Simulation summary

EDIP (force field) predicts that 4H-SiC in P6₃mc (+3.6% shear, axes [112̄0] and [11̄00]) has an E_strained − E_unstrained of 6.405 meV/atom and a stress in shear of 5.433 GPa. DFT (LDA) predicts that PtCu₅ in Cmmm (uniaxial strain ε = +2% along [001]) has an electronic DOS in a window of about ±0.2 eV centered on the Fermi energy of 0.314 states/eV per atom. PET-MAD-S 1.6+D3(BJ) (machine-learned potential) predicts that Ga4SeS3 in P3m1 (+1.6% biaxial strain in the (0001) plane, other dimensions held) has an E_strained − E_unstrained of 5.126 meV/atom and an average in-plane stress (σxx + σyy)/2 (tensile > 0) of 2.204 GPa. MACE-MPA-0 (machine-learned potential) predicts that NbMo in Cmmm (+3.6% shear, axes [010] and [001]) has an E_strained − E_unstrained of 9.155 meV/atom and a stress in shear of 4.802 GPa. DFT-PBE predicts that α-Bi₂Pd (starting from the C2/m structure) (remark: doubtful: it includes the strain energy of another functional's geometry) has a formation energy per atom of -0.2 eV atom⁻¹. rVV10 gives WMoO₆ in P2₁/m (biaxially strained by +1% in the (001) plane) a CBM effective mass of 0.69 mₑ. rigid-ion Morse (force field) gives MgSiO₃ in C2/m (uniaxial strain ε = +2.25% along [010]) a lowest optical-branch frequency at the BZ center (negative for an imaginary mode) of 157.1 cm-1. DFT-PBEsol predicts that MnPdAgIn in F4̄3m (remark: without LO-TO splitting) has a highest optical phonon frequency at Γ of 178 cm-1. rev-vdW-DF2 gives SnGe₃S₄ in Pm a volume of 22 Å3/atom. DFT-PBEsol predicts that W₄NS in I4̄m2 has a volume of 14 Å3/atom. MACE-MPA-0+D3(BJ) (machine-learned potential) gives GeSn₃S₅Se₃ in Pm (remark: without LO-TO splitting) a highest optical phonon frequency at Γ of 319 cm-1. rev-vdW-DF2 predicts that SnPbO₂ in Cm has a mean distance d_avg of the 2 nearest atoms from the Pb site of 2.294 Å. rigid-ion Morse (force field) gives BaAl2SnO6 in R32 a volume of 11 Å3/atom. RPBE gives HfZr₂O₆ in Immm (pressurized to 16 GPa) a CBM effective mass of 0.77 mₑ. DFT-PBE gives a sheet of Nb2SnMoS8 (+1.6% uniaxial strain along a shortest lattice vector) an in-plane lateral strain of -0.603 %. DFT-PBE predicts that B-phase VO₂ (biaxially strained by +0.8% in the (001) plane) has an electronic DOS in a window of about ±0.4 eV centered on the Fermi energy of 0.421 states/eV per atom, a spin polarization near EF of 93.11 %, a largest atomic spin magnetic moment of 0.871 μ_B, an E_strained − E_unstrained of 1.473 meV/atom and an average in-plane stress (σxx + σyy)/2 (tensile > 0) of 2.459 GPa.